Task: estimate the DFT (PBEsol) result for CaZrSeO6 [P312] (-0.8% biaxial strain in the (11-20) plane).
Answer: calculated lowest direct band-gap energy E_dir 2.134 eV

Q: What does HSE06 hybrid DFT give for Na2TlPS4 [I-42m]?
A: The calculated lowest direct band-gap energy E_dir is 3.905 eV.

Task: estimate the DFT-LDA result for BeNaAs [P6₃/mmc, #194].
Answer: calculated lowest direct band-gap energy E_dir 1.499 eV

Q: What does HSE06 hybrid DFT give for CaSbNO₂ [I4/mcm, #140]?
A: The calculated lowest direct band-gap energy E_dir is 0.914 eV.

Task: estimate the HSE06 hybrid DFT result for SnAg₂Rb₂Se₄ [C222, #21].
Answer: calculated lowest direct band-gap energy E_dir 1.848 eV and median optical transition energy 6.268 eV

Task: estimate the CAM-B3LYP result for CsAs₄N₃O₆ [P6/mmm, #191] (+5.4% [11̄00]/[112̄0] shear strain).
Answer: calculated lowest direct band-gap energy E_dir 7.463 eV

Q: What does HISS give for C₁₀H₁₀I₄N₂Pt [C2/m, #12]?
A: The calculated lowest direct band-gap energy E_dir is 1.728 eV.

Task: estimate the SOGGA11-X result for BSb [P4₂/mnm, #136] (+2.4% [110]/[001] shear strain).
Answer: calculated lowest direct band-gap energy E_dir 2.949 eV